r2SCAN+rVV10 run on LiGeTe2 [P2/m], (102) surface finished: E_surf = 0.37 J/m2
DFT-r2SCAN run on Y8Si [P-62m] finished: density ρ = 4.41 g cm⁻³, energy relative to competing phases = 58 meV atom⁻¹, atomization energy per atom = 4.36 eV per atom, Fermi-level density of states = 0.74 per eV per atom
DFT-r2SCAN run on orthorhombic Au3InRb2 [Pmma, #51], (100) slab finished: electron work function = 3.07 eV
DFT-r2SCAN run on orthorhombic Ba4CuO4 [Cmcm, #63] finished: volume per atom = 20.3 Å^3/atom
r2SCAN+U run on triclinic Fe4Mo2O9 [P-1, #2] finished: shear modulus of elasticity = 80 GPa, elastic modulus (E) = 212 GPa
DFT-r2SCAN run on monoclinic Se5Sr2Y2 [C2/m, #12], without spin polarization finished: volume per atom = 30.6 Å^3/atom
r2SCAN+rVV10 run on monoclinic BiIn2O6Y [P2_1/m, #11] finished: ΔH_f = -2.24 eV per atom
r2SCAN+rVV10 run on orthorhombic MgOSn [Pmma, #51] finished: volume per atom = 17.8 Å^3/atom